C₁₆H₁₄CdN₄O₂Se₂ (P2₁/c) by HSE06 → computed band gap 3.43 eV
PbCdO₃ (Pnma) by HSE06 → computed band gap 0.80 eV
SrCu₂SiS₄ (I4̄2m) by HSE06 → computed band gap 2.54 eV [expt.: SrCu2SiS4 (trigonal): band gap = 3.4 eV]
Sc₂Ru₃Sn₅ (I4̄3m) by HSE06 → computed band gap 0.00 eV